Simulation summary

We ran r²SCAN+rVV10 on Y2CuSb4 in No. 115 and found that its average Bader volume of Y is 16.4 Å^3, its average Bader volume of Cu is 15.6 Å^3 and its average Bader volume of Sb is 31.6 Å^3.
When BaNi4O8 in No. 166 is calculated with r²SCAN+U shifted to the HSE06 gap, the calculated E_onset − E_g is 0.32 eV, the photon energy hν at the 10 per micron onset of direct absorption is 2.65 eV, the direct absorption coefficient at 589 nm is 1.2 per μm and the ideal PCE at 0.5 μm absorber thickness (direct transitions only) is 18.3 %.
When SrNpO3 in No. 74 is calculated with HSE06, the calculated minimum direct band gap is 3.45 eV.
When C2H6Br3InSe in No. 62 is calculated with r²SCAN+rVV10, the n(In 5s) per atom summed over filled states is 1.0, the centroid of the occupied In 5s PDOS (E_VBM = 0) is -5.37 eV, the n(In 5p) per atom summed over filled states is 1.5, the n(C 2p) per atom summed over filled states is 3.4, the n(H 1s) per atom summed over filled states is 0.7 and the centroid of the occupied H 1s PDOS (E_VBM = 0) is -5.18 eV.
When Ba2AlTaO6 in No. 225 is calculated with r²SCAN shifted to the HSE06 gap, the photon energy hν at the 10 per micron onset of direct absorption is 5.69 eV, the direct absorption coefficient at 589 nm is 0.00 per μm and the ideal PCE at 0.5 μm absorber thickness (direct transitions only) is 0.0 %.
When Y2AuZn in No. 6 is calculated with r2SCAN, the ρ × λ (worst axis) is 38.0 ×10⁻¹⁶ Ω m².
When Sr2NiSn3 in No. 69 is calculated with r2SCAN, the average Bader volume of Sr is 21.3 Å^3, the average Bader volume of Ni is 23.3 Å^3 and the average Bader volume of Sn is 36.6 Å^3.
We ran r2SCAN on LaPdPt in No. 74 and found that its calculated E_g is 0.00 eV.
When Ta2MoTe2S4 in No. 156 is calculated with r²SCAN+rVV10, the mean Bader effective charge Q_B of Ta is 1.88 e, the mean Bader effective charge Q_B of Mo is 0.61 e, the mean Bader effective charge Q_B of Te is -0.26 e and the mean Bader effective charge Q_B of S is -0.96 e.
When YbP2N4 in No. 9 is calculated with r2SCAN, the density of states effective mass for electrons is 1.5 m_e, the CB effective density of states at room temperature is 4.6e+19 cm⁻³, the energy offset of the second conduction band from the first is 0.02 eV and the energy offset between the first and second valence bands is 0.00 eV.
We ran r2SCAN on YPdAu2 in No. 59 and found that its density of states at the Fermi energy including spin-orbit interaction is 0.35 per eV per atom.
When Mg2Fe3O8 in No. 12 is calculated with r²SCAN+U, the ρ × λ (worst axis) is 325 ×10⁻¹⁶ Ω m² and the degree of transport spin polarisation is 100 %.
We ran r2SCAN on Y3Co4Ga2 in No. 12 and found that its Drude plasma energy ħΩ_p is 2.97 eV, its square root of the mean-square Fermi velocity is 3.34 ×10⁵ m/s, its interconnect figure of merit ρλ is 22.1 ×10⁻¹⁶ Ω m², its ω_p,min is 2.12 eV, its largest principal value of ω_p is 3.86 eV and its ρλ product along the best axis is 13.5 ×10⁻¹⁶ Ω m².
When K2CeAg2Se4 in C2/m is calculated with r²SCAN+rVV10, the bulk elastic modulus is 36 GPa.
When Ag8In4Ga in No. 25 is calculated with r2SCAN, the imaginary part of the interband dielectric function at 0.5 eV is 164, the imaginary part of the interband dielectric function at 0.75 eV is 94, the imaginary part of the interband dielectric function at 1 eV is 51, the imaginary part of the interband dielectric function at 1.25 eV is 31, the imaginary part of the interband dielectric function at 1.5 eV is 21 and the imaginary part of the interband dielectric function at 2 eV is 12.
When CaLaAsS in No. 160 is calculated with r²SCAN+rVV10, the electron effective mass in the ab plane is 0.36 m_e and the electron m* (∥ c) is 0.34 m_e.
When K2PbZn2Se4 in No. 12 is calculated with r²SCAN+rVV10, the shortest Zn–Se distance is 2.39 angstrom, the shortest Pb–Se distance is 3.03 angstrom and the shortest K–Se distance is 3.36 angstrom.
When Sr2Zn6Ge3 in No. 189 is calculated with r2SCAN, the R at λ = 450 nm is 57 %, the R at λ = 550 nm is 52 %, the R at λ = 633 nm is 48 % and the R at λ = 650 nm is 47 %.
When LiGeN in No. 186 is calculated with HSE06, the calculated E_g is 2.22 eV.
When Ag2SnBi in No. 57 is calculated with r²SCAN+rVV10, the atomic volume is 23.9 Å3/atom.
We ran r²SCAN+U on Cu3SnF8 in No. 21 and found that its atomic volume is 14.7 Å3/atom.
When Rb4KTl3Cl8 in R-3m is calculated with r²SCAN+rVV10, the average Bader volume of Rb is 28.4 Å^3, the average Bader volume of K is 21.9 Å^3, the average Bader volume of Tl is 33.1 Å^3 and the average Bader volume of Cl is 37.0 Å^3.
When VMo7 in R-3m is calculated with r2SCAN, the 3d-projected local density of states at the Fermi level per eV per vanadium atom is 0.63 and the 4d-projected local density of states at the Fermi level per eV per molybdenum atom is 0.38.
We ran r2SCAN on CoRhGa2 in No. 225 and found that its real part of the dielectric function at 633 nm is -4.5 and its ε″(633 nm) is 20.